Computed values

r2SCAN molecular dynamics run on initially clean W(110) surface with H at a coverage of 21.2 × 10¹⁴ cm⁻², recoil ejection of H from the surface, single recoil event of 2.985 eV, outermost H knocked outward at 0° to the surface normal, 2 H-W bonds to the substrate, 0.85 nm² supercell at 0 K finished: force on H at 2.34 fs (positive back toward the surface) = 2.06 eV/Å, force on H at 5.26 fs (positive back toward the surface) = 2.00 eV/Å, force on H at 9.69 fs (positive back toward the surface) = 0.78 eV/Å, force on H at 16.59 fs (positive back toward the surface) = 0.23 eV/Å, force on H at 24.11 fs (positive back toward the surface) = 0.08 eV/Å
r2SCAN molecular dynamics run on initially clean Mo(110) surface with H at a coverage of 28.6 × 10¹⁴ cm⁻², recoil ejection of H from the surface, 2.838 eV H recoil perpendicular to and away from the surface, outermost site, 1 H–Mo surface bond, cell area 0.84 nm², 0 K, one run finished: force on H at 2.45 fs (positive back toward the surface) = 2.47 eV/Å, force on H at 5.79 fs (positive back toward the surface) = 1.45 eV/Å, force on H at 10.91 fs (positive back toward the surface) = 0.54 eV/Å, force on H at 18.14 fs (positive back toward the surface) = 0.19 eV/Å, force on H at 28.68 fs (positive back toward the surface) = 0.05 eV/Å, force on H at 40.38 fs (positive back toward the surface) = 0.02 eV/Å